| Compound | System | Method | Remark | Ground-state Bader charge of B [e] | Change in B Bader charge relative to the perfect crystal [e] |
|---|---|---|---|---|---|
| c-BN | H–vacancy defect pair (H_{i}–V_{N}), charge +2, atom: B with 3 N at 1.48 Å, 1.8 Å from the defect | r2SCAN | the H fills the vacancy | 2.16 | -0.03 |